First-principles data

MgO4Sc2 [I4/mmm, tetragonal]
functional: r2SCAN+rVV10
mean electron effective mass: 0.81 electron masses

BiLi2NbO6 [R3, rhombohedral]
functional: mBJ
mean electron effective mass: 1.06 electron masses